Calculated properties

rev-vdW-DF2 gives the reaction CH3CH2OH* + O* → CH3CH2O* + OH* on Ru(0001) precovered with 9.8 O per nm² (1.02 nm² surface supercell) a O-H distance in the transition state (breaking bond) of 1.31 Å, a H-O distance in the transition state (forming bond) of 1.14 Å, a magnitude of the transition state's imaginary frequency (rigid slab) of 595 cm-1, a net Bader charge on the adsorbate in the transition state of -0.74 e and a zero-point correction to the forward barrier of -0.13 eV.
a mean-field microkinetic model on optB88-vdW//rev-vdW-DF2 (worse than guessing on published processes) predicts that thermal ALD of Mo on Mo(110) from Mo(PhMe)2, then O2, then CH3OH (doses: 10 Pa for 2 s then 100 Pa for 10 s then 100 Pa for 10 s, with 5 s purges) (remark: this model missed its lab check; depends on steps whose barriers are unknown; the model has no sink for the precursor's carbon, so any that stays limits growth; saturation is unsure, as dense layers rebuild the surface; no growth of Mo, with solid MoO2 favoured; that may be false, as this functional puts deposition too far uphill) has a net Mo growth per cycle (300 °C) of 0.11 atoms/nm².
rev-vdW-DF2 with spin-orbit coupling predicts that monolayer HfSe2 on a polar monolayer of α-In2Se3-type Al2Se3 (1×1 on 1×1 cells, the polar layer strained to fit, the polar layer's dipole away from HfSe2, which lies on its sixfold side) (remark: not checked against measurements) has a valence band maximum relative to the vacuum above (at Γ) of -5.491 eV, a share of the valence band maximum on layer 1 from the bottom of 0.00 %, a share of the valence band maximum on layer 2 from the bottom of 100 %, a conduction band minimum relative to the vacuum above (at M) of -5.212 eV, a share of the conduction band minimum on layer 1 from the bottom of 7 % and a share of the conduction band minimum on layer 2 from the bottom of 93 %.
r²SCAN+rVV10 predicts that the band of the O-H stretch of weakly hydrogen-bonded OH bonded to Si (the higher in wavenumber of 2 such; 2 modes per cell) at the reacting site before the step O-SiMe3* + HfCl4 → O-HfCl3* + SiMe3Cl (earlier: SiMe3(NMe2) binds at O-H and loses NMe2 as HNMe2) on hydroxylated (101) face of α-cristobalite SiO2 with 4.9 OH nm⁻² present as single silanols (1.6 nm² supercell) (remark: such values missed their lab check in r2SCAN+rVV10) has a harmonic wavenumber of the band's lowest mode of 3742 cm-1 and a harmonic wavenumber of the band's highest mode of 3760 cm-1.
r²SCAN gives fluorine interstitial close to the amorphous HfO2/amorphous In3GaZn2O8 interface (0.6 Å from interface 2 in a-HfO2, bonded to 1 Hf for q = +1 and to 2 Hf for q = -1) (remark: one site in one model; a metastable level in HSE06; includes a wider rearrangement of the stack; not converged with the cell's size; the same calculation in HSE06 missed its lab check) a transition level above valence band of amorphous In3GaZn2O8 (0/-1) of 0.40 eV.
r²SCAN+rVV10 gives the reaction Al-O + H2 → Al-H + H-O of one molecule with one Al-O bond in glassy Al2SiO5 (attack at Al 4-fold coordinated by O, leaving O 2-fold coordinated by Al with a 126° bond angle, one 1.7 Å bond chosen for low TS and product energies) (remark: not checked against measurements; a learned potential made the glass; the search is unsure in glasses with a metal) an energy of the molecule beside the bond before it reacts (relative to the free gas and the empty glass) of -0.04 eV.
harmonic transition-state theory on RPBE//rev-vdW-DF2 gives the reaction NO* → N* + O* on Al-terminated NiAl(100) a log10 of the forward rate constant in s⁻¹ (200 °C) of 12.8, a log10 of the forward rate constant in s⁻¹ (300 °C) of 12.8, a log10 of the forward rate constant in s⁻¹ (400 °C) of 12.9 and a log10 of the backward rate constant in s⁻¹ (300 °C, per site at unit coverages) of -10.4.
r²SCAN predicts that O-deficient site (V_O) with added N close to the a-SiO2/a-InGaZnO4 interface (z = 0.3 Å into amorphous SiO2, with z = 0 at interface 1) (remark: one site in one model; the passivant doesn't stay bonded at the defect; includes a wider rearrangement of the stack; an unsure charge correction; its depth differs with its charge; the same calculation in HSE06 missed its lab check) has a transition level above valence band of amorphous InGaZnO4 (+5/+1) of 0.83 eV.
r²SCAN ΔSCF predicts that In on Ga's site next to Sn on Ga's site in wurtzite GaN (space group P63mc) (charge +1, atom: N with 2 Ga at 1.94 to 1.95 Å, 1 Sn at 2.04 Å and 1 In at 2.13 Å, 2.0 Å from the defect) (remark: such values missed their lab check) has a core-level N 1s binding-energy shift (relative to the perfect crystal) of 0.57 eV, an initial-state part of the N 1s shift (relative to the perfect crystal) of 0.67 eV and a final-state (screening) part of the N 1s shift (relative to the perfect crystal) of -0.10 eV.
r²SCAN with half a core hole predicts that an O atom (of a hydroxyl; neighbours In at 2.18 Å (which has 6 O), In at 2.25 Å (6 O); H at 0.967 Å; 0.97 Å from the defect) at interstitial H (charge +1; as a hydroxyl; nearest metals In at 2.7 Å, In at 2.8 Å, In at 3.0 Å, Ga at 3.2 Å and Ga at 3.3 Å) in low-density amorphous InGaZnO4 (5.53 g/cm³) (broadening = 1 eV, energy calibrated to expt. ZnO peak) (remark: not checked against measurements; a learned potential made the glass; includes a lasting rearrangement of the glass) has a peak cross-section of the O K-edge absorption (1st of 2 peaks) of 0.99 Mb and a peak cross-section of the O K-edge absorption (2nd of 2 peaks) of 0.92 Mb.
LAK on r²SCAN geometries gives an H atom (of a hydroxyl; nearest O at 0.987 and 1.76 Å; its O has Ga at 1.92 Å (which has 4 O), In at 2.15 Å (4 O)) at an O vacancy holding two H (charge +2; as one H on metal and a hydroxyl; the missing O was bonded to 3 In and 1 Ga; nearest metals In at 2.0 Å, In at 2.2 Å, Ga at 2.4 Å, In at 2.8 Å and In at 3.8 Å) in indium gallium oxide (amorphous, 1 In per 1 Ga) (remark: such values missed their lab check, which had only other elements; a learned potential made the glass) a quadrupole coupling C_Q of ²H of 0.221 MHz and a field-gradient asymmetry η of 0.12.
HSE06 predicts that a F–Mg defect pair (F_O–Mg_Ga) in beta-Ga2O3 (space group No. 12) (charge +1, spin 1/2, on the O site with 3 Ga at a mean 1.91 Å and the Ga site with 6 O at a mean 2.00 Å, about C1 symmetry, nucleus: Ga with 6 O at 1.93 to 2.11 Å, 2.11 Å from the atom with the most spin) has a quadrupole coupling eQVzz/h of ⁶⁹Ga of 20.3 MHz, a field-gradient asymmetry η of 0.16, a net spin on the atom (in its Voronoi cell) of -0.006 electrons, a net s spin on the atom (in its PAW sphere) of -0.002 electrons, a net p spin on the atom (in its PAW sphere) of -0.005 electrons and a net d spin on the atom (in its PAW sphere) of -0.001 electrons.
r²SCAN + one-dimensional multiphonon theory with HSE06 coupling gives a N–vacancy defect pair (N_O–Va_In) in bixbyite In2O3 (space group No. 206) (at the In site with 6 O neighbors (average distance 2.19 Å), spin moment 1 μB in the +1 charge state and 2 μB in the 0 charge state, with the +1 charge state in a metastable structure) (remark: one charge is never the lowest (negative U); from an extrapolated curve; other routes probably dominate; such values missed their lab check badly, and real capture can be far faster) a direct multiphonon capture cross-section at 300 K (electron capture at charge +1) of 2.9e-17 cm².
HSE06//r²SCAN+rVV10 gives atomic N on a single SnS2 sheet (1T polytype, isolated adatom) (remark: the same calculation in r2SCAN+rVV10 missed its lab check on barriers; the adatom is metastable, as it's lower once it enters or rearranges the surface; it may sink or react before it hops) a hopping diffusion barrier in the easiest direction of 1.171 eV.
PBEsol predicts that a single Mn adatom at an A step (with a square microfacet) of Rh(111) (remark: the same calculation in r2SCAN+rVV10 missed its lab check on metal adatoms) has an adsorption energy at the step's foot, from the free atom (negative if bound) of -4.963 eV.
r²SCAN+rVV10//rev-vdW-DF2 gives the reaction TiCpCl3* + H* → TiCpCl2* + HCl* on Al-terminated γ-TiAl(110) precovered with 6.6 H per nm² (1.37 nm² surface supercell) (remark: the same calculation in rev-vdW-DF2 missed its lab check on clean surfaces' barriers; the energy of spin polarization is rev-vdW-DF2's; the layer rearranges into a lower form than its reference; the layer has a lower arrangement that the search missed; the path's real top is probably higher; only an estimate, as no saddle converged; the slab's lower magnetic state isn't used) an activation barrier from the separately adsorbed reactants of 1.53 eV.
HSE06 ΔSCF on r²SCAN+rVV10 geometries predicts that a C atom (bonded to H, 2 C and N; one of 2 alike) of intact adsorbed SiH3(NiPr2) on pristine (0001) facet of α-phase Al2O3 (adsorbed at a surface density of 0.73 × 10¹⁴ per cm²) (remark: not checked against measurements; at best metastable, as a reacted form is lower) has a core-level C 1s binding-energy shift (relative to C bonded to H, N and 2 C in gaseous SiH3(NiPr2)) of -0.14 eV.
RPBE ΔSCF on r²SCAN+rVV10 geometries gives a surface N atom (bonded to 4 Ta, and to Ga of the adsorbate; 0.2 Å above the adsorbate-free surface's top heavy atom) beside intact adsorbed GaEt3 on TaN(100) (cubic, clean, distorted) (adsorbed at a surface density of 0.65 × 10¹⁴ per cm²) (remark: its lab check passed, but had no case like this; the thin slab distorts; the surface is metastable, as it has a lower form; the slab is probably too thin, so it may be 0.4 eV off) a core-level N 1s binding energy (from the Fermi level, calibrated to one measured line) of 397.82 eV and a core-level N 1s binding-energy shift (relative to the substrate's own line) of -0.63 eV.
transition-state theory with Eckart tunneling on PW6B95-D3(BJ)//ωB97X-D3(BJ) predicts that the gas-phase oxidative-addition pathway from Pt(CH3)2(CO) + H2O to PtH(CH3)2(OH)(CO) (remark: the same calculation in ωB97M-V missed its lab check on rates; may be far slower at low pressure) has a log10 of the rate constant in cm³ molecule⁻¹ s⁻¹ (100 °C, high-pressure limit) of -30.1, a log10 of the rate constant in cm³ molecule⁻¹ s⁻¹ (200 °C, high-pressure limit) of -26.6, a log10 of the rate constant in cm³ molecule⁻¹ s⁻¹ (300 °C, high-pressure limit) of -24.2 and a log10 of the rate constant in cm³ molecule⁻¹ s⁻¹ (400 °C, high-pressure limit) of -22.6.
PBE0-D3(BJ)//ωB97X-D3(BJ) gives the gas-phase dissociative ionization e⁻ + CoCp(CO)(OH2) → CoCp(OH2) + CO⁺ + 2 e⁻ (remark: not checked against measurements; a ground state's spin is unsure) a thermochemical threshold energy at 0 K of 15.54 eV.
r²SCAN+rVV10 predicts that a free-standing (110) film of 6 cation layers cut from rutile (P42/mnm) TiO2 (2×1 cell, bare, doped with 2 Al for Ti and 1 O vacancy per 38 Å² cell, dopants in the second cation layer) (remark: this method missed its lab check) has a segregation energy from the film's middle (negative if favorable) of 0.032 eV per Al.
r²SCAN gives dissolved Ti in RhSi (space group Pnma) (rich limits set by the pure elements or spontaneous vacancies, ignoring other compounds) (remark: this method missed its lab check; this route is in doubt) an equilibrium activation energy of diffusion by Rh vacancies, from its most stable site (Rh-rich) of 7.30 eV and an equilibrium activation energy of diffusion by Rh vacancies, from its most stable site (Si-rich) of 3.84 eV.
rev-vdW-DF2 gives the reaction cyclo[CCHCHCHCH]* → cyclo[CCCHCHCH]* + H* on Mo/N-terminated β-Mo2N(001) a C-H distance in the transition state (breaking bond) of 1.75 Å, a magnitude of the transition state's imaginary frequency (rigid slab) of 701 cm-1, a net Bader charge on the adsorbate in the transition state of -1.23 e and a zero-point correction to the forward barrier of -0.13 eV.
LAK on r²SCAN geometries gives an O atom (bonded to 2 Ga and 2 Zn; 2.81 Å from the defect) at an O vacancy holding one H (charge +1; as H on metal; the missing O was bonded to 2 Ga and 1 Zn; nearest metals Ga at 1.9 Å, Ga at 1.9 Å, Zn at 2.3 Å, Zn at 3.6 Å and Zn at 3.7 Å) in amorphous oxide with a metal composition of In:Ga:Zn = 1:4:1 (remark: such values missed their lab check; a learned potential made the glass) a quadrupole coupling C_Q of ¹⁷O of 2.74 MHz.